According to DFT-r2SCAN, Ag2RhGa in P4/mmm has a permittivity at 633 nm (ε1) of -3.3 and a permittivity at 633 nm (ε2) of 16.
According to DFT-r2SCAN, La2Ni2Ga in P4/mbm has a permittivity at 633 nm (ε1) of -1.3 and a permittivity at 633 nm (ε2) of 20.
According to DFT-r2SCAN, VWCrMn in F-43m has a permittivity at 633 nm (ε1) of 14 and a permittivity at 633 nm (ε2) of 36.
At the DFT-r2SCAN level, In4Ga2Bi in Cmmm shows a permittivity at 633 nm (ε1) of -34 and a permittivity at 633 nm (ε2) of 33.